| Formula | Symmetry | Theory | Shear modulus G [GPa] | Tensile modulus [GPa] | Poisson coefficient | D_calc [g/cm^3] | Incompressibility K [GPa] | A^U |
|---|---|---|---|---|---|---|---|---|
| rhombohedral Sr3HoRhO6 | No. 167 | r²SCAN | 66.3 | 168 | 0.27 | 6.69 | 118 | 0.31 |
| monoclinic YNi3P2 | No. 12 | r²SCAN | 85.7 | 220 | 0.28 | 6.79 | 170 | 0.16 |
| AgCuScF6 | C2/c | r²SCAN | 13.8 | 37.5 | 0.35 | 4.24 | 36.8 | 1.3 |
| orthorhombic Sc2IrPdGa4 | No. 38 | r²SCAN | 48.5 | 129 | 0.33 | 8.29 | 124 | 1.1 |
| C12H10N4O2 | P21/c | r2SCAN+rVV10 | 8.0 | 20.6 | 0.30 | 1.62 | 15.9 | 2.6 |
| CeCoSi2 | Cmcm | r²SCAN | 72.5 | 181 | 0.25 | 6.38 | 117 | 0.25 |
| melilite-type Gd2Be2GeO7 | - | r²SCAN | 85.6 | 219 | 0.28 | 6.39 | 163 | 0.07 |
| tetragonal NiIr2Pt | No. 99 | r²SCAN | 154 | 391 | 0.27 | 19.5 | 281 | 0.31 |